DFT results

When an O atom (bonded to 2 In, 1 Ga and 1 Zn at 1.85 to 2.47 Å) in low-density amorphous InGaZnO4 (5.53 g/cm³) (defect-free, melt-quenched sample 3) is calculated with LAK on r2SCAN geometries (remark: such values missed their lab check; a learned potential made the glass), the electric quadrupole coupling constant C_Q of the O-17 nucleus is 4.82 MHz.